* Hf2ZrNbO8 [P-4m2]: PET-OMat-S (machine-learned potential) mean atomic volume 11.2 Å³/atom